Calculated properties

We ran r2SCAN meta-GGA on Rb₃KBi₂O₅ (Cm, monoclinic) and found that its average Bader charge of Rb is 0.83 e, its average Bader charge of K is 0.84 e, its average Bader charge of Bi is 1.54 e and its average Bader charge of O is -1.28 e.

When SrFeN₃ (Cmcm, orthorhombic) is calculated with r2SCAN meta-GGA, the average Bader charge of Sr is 1.57 e, the average Bader charge of Fe is 1.26 e and the average Bader charge of N is -0.94 e.

We ran r2SCAN meta-GGA on Sc₃Pd₂CuAl₃ (P6̄2m, hexagonal) and found that its average Bader charge of Sc is 1.57 e, its average Bader charge of Pd is -2.15 e, its average Bader charge of Cu is -2.52 e and its average Bader charge of Al is 0.70 e.

When Zr₂Ti₃S₂ (C2/m, monoclinic) is calculated with r2SCAN meta-GGA, the average Bader charge of Zr is 0.90 e, the average Bader charge of Ti is 0.60 e and the average Bader charge of S is -1.80 e.

We ran r2SCAN meta-GGA on Li₄RhOsO₆ (C2, monoclinic) and found that its average Bader charge of Li is 0.91 e, its average Bader charge of Rh is 1.31 e, its average Bader charge of Os is 2.25 e and its average Bader charge of O is -1.20 e.

We ran r2SCAN meta-GGA on CaCu5-type EuCu₅ and found that its average Bader charge of Eu is 1.31 e and its average Bader charge of Cu is -0.26 e.

We ran r2SCAN meta-GGA on SrCa₂Ag (P4/mmm, tetragonal) and found that its average Bader charge of Sr is 0.73 e, its average Bader charge of Ca is 0.60 e and its average Bader charge of Ag is -1.92 e.

We ran r2SCAN meta-GGA on Ho₉CSb₅O₄ (P4/n, tetragonal) and found that its average Bader charge of Ho is 1.83 e, its average Bader charge of C is -2.07 e, its average Bader charge of Sb is -1.72 e and its average Bader charge of O is -1.44 e.

We ran r2SCAN meta-GGA on EuMgCd (P-62m) and found that its average Bader charge of Eu is 1.11 e, its average Bader charge of Mg is 1.00 e and its average Bader charge of Cd is -2.11 e.

We ran r2SCAN meta-GGA on NiRh₂Zn (P4/mmm, tetragonal) and found that its average Bader charge of Ni is 0.25 e, its average Bader charge of Rh is -0.36 e and its average Bader charge of Zn is 0.48 e.

We ran r²SCAN+rVV10 on C18H17N3O2 (P-1) and found that its average Bader charge of C is 0.10 e, its average Bader charge of H is 0.06 e, its average Bader charge of O is -0.51 e and its average Bader charge of N is -0.61 e.

When Hf₃CuBi (C2/m, monoclinic) is calculated with r2SCAN meta-GGA, the average Bader charge of Hf is 1.01 e, the average Bader charge of Cu is -1.58 e and the average Bader charge of Bi is -1.45 e.

We ran r²SCAN+rVV10 on Bi₃Se₃S (P2₁/m, monoclinic) and found that its average Bader charge of Bi is 1.06 e, its average Bader charge of Se is -0.75 e and its average Bader charge of S is -0.93 e.

When Ti₆O (P3̄1c, trigonal) is calculated with r2SCAN meta-GGA, the average Bader charge of Ti is 0.25 e and the average Bader charge of O is -1.50 e.

We ran r2SCAN meta-GGA on Na₃Li₂RuO₆ (C2/m, monoclinic) and found that its average Bader charge of Na is 0.86 e, its average Bader charge of Li is 0.90 e, its average Bader charge of Ru is 2.36 e and its average Bader charge of O is -1.13 e.

We ran r2SCAN meta-GGA on MgCrRu2 (P4/mmm) and found that its average Bader charge of Mg is 1.57 e, its average Bader charge of Cr is 0.84 e and its average Bader charge of Ru is -1.21 e.